First-principles data

compound & space group & case & theory & remark & result \\
\hline
tetragonal Ir$_5$Pt & P4/mmm, No. 123 & - & LDA & - & calculated band gap 0.00 eV \\
orthorhombic CdZn$_2$Te$_3$ & Cmc2$_1$, No. 36 & - & r2SCAN & - & mass density 5.639 g/cm3; mean NN distance 2.676 Å; lattice parameter along the a axis 4.407 Å; lattice parameter b 23.04 Å; lattice parameter c 7.261 Å; average distance from the Te site to its 4 nearest neighbors 2.714 Å \\
hexagonal Ca$_3$Sr$_3$As$_4$P$_2$ & P-62m, No. 189 & - & PBEsol & doubtful & D(E) averaged from about 0.4 eV below to about 0.4 eV above E$_F$ 0.101 states/eV per atom \\
PbSiGe6 & I-4 & - & r2SCAN & - & volume per atom 24.3 Å^3/atom \\
orthorhombic Ti$_3$Ta$_2$NbMn$_3$Ru$_3$ & Cmm2, No. 35 & - & optB86b-vdW & - & D(E) averaged from about 0.4 eV below to about 0.4 eV above E$_F$ 0.354 states/eV per atom \\
La2ScZn & P4mm & - & PET-OMat-S (machine-learned potential) & - & E$_f$ -0.13 eV/atom \\
cubic ScNi$_4$Cu & F-43m, No. 216 & at 2 GPa & r2SCAN & - & D(E) averaged from about 0.2 eV below to about 0.2 eV above E$_F$ 0.992 states/eV per atom \\
tetragonal Li$_3$SbS$_4$ (lithium tetrathioantimonate) & I-42m, No. 121 & - & PBEsol & - & volume per atom 21.4 Å^3/atom \\